First-principles data

The vacancy–vacancy complex (VY–VO) in C-type yttrium oxide (charge 0, spin 1/2, on the Y site with 6 O at a mean 2.28 Å, about C1 symmetry, nucleus: Y with 6 O at 2.21 to 2.36 Å, 2.34 Å from the atom with the most spin) was studied in r²SCAN on HSE06 geometries (remark: this charge is never the stable one; the isotropic part lacks core polarization), where its ⁸⁹Y Fermi contact coupling a_iso equals 6.85 MHz and its ⁸⁹Y dipolar hyperfine coupling constant T (A∥ = A_iso + 2T) equals 0.18 MHz.